{"compound": "NbRh2", "space_group": "Pnma", "method": "r2SCAN", "free-carrier plasma energy without interband screening [eV]": 3.60, "smallest eigenvalue of the unscreened plasma frequency tensor [eV]": 2.31, "energy of the lowest plasmon mode [eV]": 10.04, "solar absorptance αs (opaque) [%]": 37, "visible light transmittance of a 10 nm film [%]": 12, "energy width ΔE of the hyperbolic window [eV]": 0.00}
{"compound": "Rh4HfSc2Y", "space_group": "R-3m, #166", "method": "r2SCAN", "free-carrier plasma energy without interband screening [eV]": 4.80, "smallest eigenvalue of the unscreened plasma frequency tensor [eV]": 4.66, "energy of the lowest plasmon mode [eV]": 11.61, "Q_LSP (−ε′/ε″) at 633 nm": 0.23, "solar absorptance αs (opaque) [%]": 44, "visible light transmittance of a 10 nm film [%]": 43}
{"compound": "Ta2AcRb2O7", "space_group": "I4/mmm, #139", "method": "r2SCAN", "free-carrier plasma energy without interband screening [eV]": 2.53, "smallest eigenvalue of the unscreened plasma frequency tensor [eV]": 0.05, "energy of the lowest plasmon mode [eV]": 1.66, "onset of interband transitions [eV]": 0.65, "optical transparency window width ΔE above the plasmon [eV]": 3.63, "solar absorptance αs (opaque) [%]": 74}
{"compound": "Al5MnHf", "space_group": "P4/mmm, #123", "method": "r2SCAN", "free-carrier plasma energy without interband screening [eV]": 2.66, "smallest eigenvalue of the unscreened plasma frequency tensor [eV]": 2.32, "energy of the lowest plasmon mode [eV]": 17.02, "Q_LSP (−ε′/ε″) at 633 nm": 0.09, "solar absorptance αs (opaque) [%]": 41, "visible light transmittance of a 10 nm film [%]": 22}
{"compound": "In2ZnIr2", "space_group": "C2/c, #15", "method": "r2SCAN", "free-carrier plasma energy without interband screening [eV]": 3.15, "smallest eigenvalue of the unscreened plasma frequency tensor [eV]": 2.43, "energy of the lowest plasmon mode [eV]": 13.67, "Q_LSP (−ε′/ε″) at 633 nm": 0.09, "solar absorptance αs (opaque) [%]": 45, "visible light transmittance of a 10 nm film [%]": 28}
{"compound": "ZnNi12B5", "space_group": "Immm, #71", "method": "r2SCAN", "free-carrier plasma energy without interband screening [eV]": 2.40, "smallest eigenvalue of the unscreened plasma frequency tensor [eV]": 2.12, "energy of the lowest plasmon mode [eV]": 20.15, "Q_LSP (−ε′/ε″) at 633 nm": 0.31, "solar absorptance αs (opaque) [%]": 36, "visible light transmittance of a 10 nm film [%]": 21}
{"compound": "AlZn2Ag4Ca", "space_group": "R-3m, #166", "method": "r2SCAN", "free-carrier plasma energy without interband screening [eV]": 6.89, "smallest eigenvalue of the unscreened plasma frequency tensor [eV]": 6.01, "energy of the lowest plasmon mode [eV]": 8.36, "Q_LSP (−ε′/ε″) at 633 nm": 0.91, "solar absorptance αs (opaque) [%]": 22, "visible light transmittance of a 10 nm film [%]": 29}
{"compound": "InZn3Mg4", "space_group": "P4/mmm, #123", "method": "r2SCAN", "free-carrier plasma energy without interband screening [eV]": 8.82, "energy of the lowest plasmon mode [eV]": 11.66, "Q_LSP (−ε′/ε″) at 633 nm": 2.1, "solar absorptance αs (opaque) [%]": 14, "visible light transmittance of a 10 nm film [%]": 21, "energy width ΔE of the hyperbolic window [eV]": 0.00}
{"compound": "Bi2In3Ag", "space_group": "Cmcm, #63", "method": "r2SCAN+rVV10", "free-carrier plasma energy without interband screening [eV]": 5.15, "smallest eigenvalue of the unscreened plasma frequency tensor [eV]": 4.27, "energy of the lowest plasmon mode [eV]": 11.12, "Q_LSP (−ε′/ε″) at 633 nm": 0.63, "solar absorptance αs (opaque) [%]": 25, "visible light transmittance of a 10 nm film [%]": 11}
{"compound": "Al6Cu6Li", "space_group": "Immm, #71", "method": "r2SCAN", "free-carrier plasma energy without interband screening [eV]": 5.13, "smallest eigenvalue of the unscreened plasma frequency tensor [eV]": 4.82, "energy of the lowest plasmon mode [eV]": 15.83, "Q_LSP (−ε′/ε″) at 633 nm": 0.59, "solar absorptance αs (opaque) [%]": 30, "visible light transmittance of a 10 nm film [%]": 21}
{"compound": "Cu3Ni2Y", "space_group": "P6/mmm, #191", "method": "r2SCAN", "free-carrier plasma energy without interband screening [eV]": 4.22, "smallest eigenvalue of the unscreened plasma frequency tensor [eV]": 4.05, "energy of the lowest plasmon mode [eV]": 6.97, "Q_LSP (−ε′/ε″) at 633 nm": 0.23, "solar absorptance αs (opaque) [%]": 33, "visible light transmittance of a 10 nm film [%]": 24}
{"compound": "Zr4Fe5Al", "space_group": "P4/mmm", "method": "r2SCAN", "free-carrier plasma energy without interband screening [eV]": 3.02, "smallest eigenvalue of the unscreened plasma frequency tensor [eV]": 1.68, "energy of the lowest plasmon mode [eV]": 18.13, "solar absorptance αs (opaque) [%]": 42, "visible light transmittance of a 10 nm film [%]": 20, "energy width ΔE of the hyperbolic window [eV]": 0.00}
{"compound": "La3PTe2", "space_group": "P-3m1, #164", "method": "r2SCAN+rVV10", "free-carrier plasma energy without interband screening [eV]": 3.66, "smallest eigenvalue of the unscreened plasma frequency tensor [eV]": 3.57, "energy of the lowest plasmon mode [eV]": 10.61, "solar absorptance αs (opaque) [%]": 60, "visible light transmittance of a 10 nm film [%]": 73, "energy width ΔE of the hyperbolic window [eV]": 0.00}
{"compound": "Al2ZnCu5", "space_group": "I4_1/amd, #141", "method": "r2SCAN", "free-carrier plasma energy without interband screening [eV]": 8.47, "smallest eigenvalue of the unscreened plasma frequency tensor [eV]": 8.40, "energy of the lowest plasmon mode [eV]": 2.05, "optical transparency window width ΔE above the plasmon [eV]": 0.00, "Q_LSP (−ε′/ε″) at 633 nm": 2.0, "solar absorptance αs (opaque) [%]": 24}
{"compound": "Al2ZnSc", "space_group": "Ama2, #40", "method": "r2SCAN", "free-carrier plasma energy without interband screening [eV]": 4.63, "smallest eigenvalue of the unscreened plasma frequency tensor [eV]": 4.56, "energy of the lowest plasmon mode [eV]": 14.87, "Q_LSP (−ε′/ε″) at 633 nm": 0.08, "solar absorptance αs (opaque) [%]": 39, "visible light transmittance of a 10 nm film [%]": 19}
{"compound": "In2Au15Y2", "space_group": "R-3m, #166", "method": "r2SCAN", "free-carrier plasma energy without interband screening [eV]": 4.41, "smallest eigenvalue of the unscreened plasma frequency tensor [eV]": 4.21, "Q_LSP (−ε′/ε″) at 633 nm": 0.94, "solar absorptance αs (opaque) [%]": 30, "visible light transmittance of a 10 nm film [%]": 35, "energy width ΔE of the hyperbolic window [eV]": 0.00}
{"compound": "SnNi3Mg2", "space_group": "P6_3/mmc, #194", "method": "r2SCAN", "free-carrier plasma energy without interband screening [eV]": 3.41, "smallest eigenvalue of the unscreened plasma frequency tensor [eV]": 3.03, "energy of the lowest plasmon mode [eV]": 14.80, "Q_LSP (−ε′/ε″) at 633 nm": 0.58, "solar absorptance αs (opaque) [%]": 37, "visible light transmittance of a 10 nm film [%]": 35}
{"compound": "PdRhZr", "space_group": "Cmmm, #65", "method": "r2SCAN", "free-carrier plasma energy without interband screening [eV]": 3.85, "smallest eigenvalue of the unscreened plasma frequency tensor [eV]": 3.34, "energy of the lowest plasmon mode [eV]": 10.20, "solar absorptance αs (opaque) [%]": 45, "visible light transmittance of a 10 nm film [%]": 16, "energy width ΔE of the hyperbolic window [eV]": 0.00}
{"compound": "Au2Pd7Ca3", "space_group": "R-3m, #166", "method": "r2SCAN", "free-carrier plasma energy without interband screening [eV]": 3.37, "smallest eigenvalue of the unscreened plasma frequency tensor [eV]": 3.10, "energy of the lowest plasmon mode [eV]": 8.90, "Q_LSP (−ε′/ε″) at 633 nm": 0.44, "solar absorptance αs (opaque) [%]": 39, "visible light transmittance of a 10 nm film [%]": 28}
{"compound": "Al8CoY2", "space_group": "P4/mmm, #123", "method": "r2SCAN", "free-carrier plasma energy without interband screening [eV]": 4.52, "smallest eigenvalue of the unscreened plasma frequency tensor [eV]": 2.73, "energy of the lowest plasmon mode [eV]": 15.51, "solar absorptance αs (opaque) [%]": 43, "visible light transmittance of a 10 nm film [%]": 17, "energy width ΔE of the hyperbolic window [eV]": 0.00}
{"compound": "Zn5Hf", "space_group": "P-62m, #189", "method": "r2SCAN", "free-carrier plasma energy without interband screening [eV]": 3.93, "smallest eigenvalue of the unscreened plasma frequency tensor [eV]": 3.77, "energy of the lowest plasmon mode [eV]": 12.95, "solar absorptance αs (opaque) [%]": 44, "visible light transmittance of a 10 nm film [%]": 18, "energy width ΔE of the hyperbolic window [eV]": 0.00}
{"compound": "Fe5Si", "space_group": "P-3m1, #164", "method": "r2SCAN", "free-carrier plasma energy without interband screening [eV]": 5.26, "smallest eigenvalue of the unscreened plasma frequency tensor [eV]": 4.31, "energy of the lowest plasmon mode [eV]": 18.38, "Q_LSP (−ε′/ε″) at 633 nm": 0.38, "solar absorptance αs (opaque) [%]": 39, "visible light transmittance of a 10 nm film [%]": 29}
{"compound": "Ca4YPd5", "space_group": "P4/mmm", "method": "r2SCAN", "free-carrier plasma energy without interband screening [eV]": 4.66, "smallest eigenvalue of the unscreened plasma frequency tensor [eV]": 4.54, "energy of the lowest plasmon mode [eV]": 9.79, "Q_LSP (−ε′/ε″) at 633 nm": 1.3, "solar absorptance αs (opaque) [%]": 33, "visible light transmittance of a 10 nm film [%]": 47}
{"compound": "Rh5NiY6", "space_group": "Cmmm, #65", "method": "r2SCAN", "free-carrier plasma energy without interband screening [eV]": 3.86, "smallest eigenvalue of the unscreened plasma frequency tensor [eV]": 3.63, "energy of the lowest plasmon mode [eV]": 11.37, "Q_LSP (−ε′/ε″) at 633 nm": 0.52, "solar absorptance αs (opaque) [%]": 40, "visible light transmittance of a 10 nm film [%]": 46}
{"compound": "Nb2Ge", "space_group": "I4/mcm, #140", "method": "r2SCAN", "free-carrier plasma energy without interband screening [eV]": 3.44, "smallest eigenvalue of the unscreened plasma frequency tensor [eV]": 3.11, "energy of the lowest plasmon mode [eV]": 19.66, "Q_LSP (−ε′/ε″) at 633 nm": 0.01, "solar absorptance αs (opaque) [%]": 42, "visible light transmittance of a 10 nm film [%]": 20}
{"compound": "Zr5Sn3Te", "space_group": "P63/mcm", "method": "r2SCAN", "free-carrier plasma energy without interband screening [eV]": 2.26, "smallest eigenvalue of the unscreened plasma frequency tensor [eV]": 1.93, "energy of the lowest plasmon mode [eV]": 16.48, "solar absorptance αs (opaque) [%]": 47, "visible light transmittance of a 10 nm film [%]": 31, "energy width ΔE of the hyperbolic window [eV]": 0.00}
{"compound": "Rh2Mg5", "space_group": "P6_3/mmc, #194", "method": "r2SCAN", "free-carrier plasma energy without interband screening [eV]": 3.94, "smallest eigenvalue of the unscreened plasma frequency tensor [eV]": 3.12, "energy of the lowest plasmon mode [eV]": 12.42, "Q_LSP (−ε′/ε″) at 633 nm": 0.46, "solar absorptance αs (opaque) [%]": 34, "visible light transmittance of a 10 nm film [%]": 29}
{"compound": "SnIn3", "space_group": "Fm-3m, #225", "method": "r2SCAN", "free-carrier plasma energy without interband screening [eV]": 9.75, "energy of the lowest plasmon mode [eV]": 11.55, "Q_LSP (−ε′/ε″) at 633 nm": 2.1, "solar absorptance αs (opaque) [%]": 12, "visible light transmittance of a 10 nm film [%]": 12, "average interband dielectric loss factor ε″ over the 800–2500 nm band": 44}
{"compound": "AgTe5", "space_group": "Cm, #8", "method": "r2SCAN+rVV10", "free-carrier plasma energy without interband screening [eV]": 2.11, "smallest eigenvalue of the unscreened plasma frequency tensor [eV]": 1.13, "energy of the lowest plasmon mode [eV]": 16.04, "solar absorptance αs (opaque) [%]": 53, "visible light transmittance of a 10 nm film [%]": 18, "energy width ΔE of the hyperbolic window [eV]": 0.00}
{"compound": "Sr2MgCu3Sb4", "space_group": "P-4m2", "method": "r2SCAN", "free-carrier plasma energy without interband screening [eV]": 4.44, "smallest eigenvalue of the unscreened plasma frequency tensor [eV]": 0.41, "energy of the lowest plasmon mode [eV]": 13.06, "solar absorptance αs (opaque) [%]": 53, "visible light transmittance of a 10 nm film [%]": 32, "energy width ΔE of the hyperbolic window [eV]": 0.88}
{"compound": "Ag4CuPd7", "space_group": "P-3m1, #164", "method": "r2SCAN", "free-carrier plasma energy without interband screening [eV]": 5.95, "smallest eigenvalue of the unscreened plasma frequency tensor [eV]": 4.87, "Q_LSP (−ε′/ε″) at 633 nm": 0.57, "solar absorptance αs (opaque) [%]": 32, "visible light transmittance of a 10 nm film [%]": 29, "energy width ΔE of the hyperbolic window [eV]": 0.00}
{"compound": "Al3Mo4", "space_group": "I4/mmm, #139", "method": "r2SCAN", "free-carrier plasma energy without interband screening [eV]": 3.39, "smallest eigenvalue of the unscreened plasma frequency tensor [eV]": 2.03, "energy of the lowest plasmon mode [eV]": 21.81, "solar absorptance αs (opaque) [%]": 47, "visible light transmittance of a 10 nm film [%]": 17, "energy width ΔE of the hyperbolic window [eV]": 0.10}